Calculated properties

## Be on Ni's site in amorphous Ni60Nb40, mean over sites
DFT (r2SCAN) results
remark: not checked against measurements; a learned potential made the glass; some hops differ from the host atom's; only 2 sites gave a value; sites were chosen for an easy hop of the host's atom
binding energy to a neighboring Ni vacancy (positive = attractive): -0.17 eV